Calculated properties

We ran MS2 on TiNbBa2O6 [P4/mmm, No. 123] and found that its DOS within ~0.2 eV of EF is 0.202 states/eV per atom.